Q: What does LAK on r2SCAN geometries give for an O atom (bonded to 2 In and 1 Ga; 2.52 Å from the defect) at an O vacancy (charge 0; the missing O was bonded to 1 In and 2 Zn; nearest metals In at 1.7 Å, Zn at 1.7 Å, Zn at 2.9 Å, Ga at 3.1 Å and Ga at 3.3 Å) in low-density a-InGaZnO₄ model with ρ = 5.24 g·cm⁻³ (remark: such values missed their lab check; a learned potential made the glass)?
A: The quadrupole coupling C_Q of ¹⁷O is 4.22 MHz.